First-principles data

Formula & Space group & Case & Functional & Adsorption energy of whole N2 in r2SCAN [eV] \\
\hline
intermetallic Y2Ru2Al & C2/c & (11-1) surface plane & r2SCAN & -1.91 \\